DFT results

compound	space group	method	result
La2Ni2GeSi	P-6m2, #187	DFT-r2SCAN	mean Bader charge (La) 1.51 e; mean Bader charge (Ni) -0.68 e; mean Bader charge (Ge) -0.87 e; mean Bader charge (Si) -0.79 e
ordered Sr0.5Ca0.5Y	P4mm, #99	DFT-r2SCAN	mean Bader charge (Sr) 0.81 e; mean Bader charge (Ca) 0.66 e
Hf2Pt9Sn	P4/mmm, #123	DFT-r2SCAN	mean Bader charge (Hf) 2.01 e; mean Bader charge (Pt) -0.58 e; mean Bader charge (Sn) 1.18 e
Zr5Rh4Cu	P4/mmm, #123	DFT-r2SCAN	mean Bader charge (Zr) 1.52 e; mean Bader charge (Rh) -1.60 e; mean Bader charge (Cu) -1.22 e
PtCu6Zn2	C2/m	DFT-r2SCAN	mean Bader charge (Pt) -0.86 e; mean Bader charge (Cu) 0.02 e; mean Bader charge (Zn) 0.38 e
ThMn12-type YFe12	-	DFT-r2SCAN	mean Bader charge (Y) 1.68 e; mean Bader charge (Fe) -0.14 e
Cs3RbK4I8	R-3m, #166	r2SCAN+rVV10	mean Bader charge (Cs) 0.80 e; mean Bader charge (Rb) 0.83 e; mean Bader charge (K) 0.83 e; mean Bader charge (I) -0.82 e
LiNiGaF6	P4_2nm, #102	r2SCAN+U	mean Bader charge (Li) 0.92 e; mean Bader charge (Ni) 1.52 e; mean Bader charge (Ga) 2.21 e; mean Bader charge (F) -0.77 e